First-principles data

Formula	Theory	Remark	net atomic charge of W in the product from Hirshfeld population analysis [e]	net atomic charge of Ge in the product from Hirshfeld population analysis [e]
bimolecular gas-phase insertion step GeH2 + WCl5 → W(GeH2Cl)Cl4	ωB97X-D3(BJ)	the bond is only partly broken in the product	0.36	0.26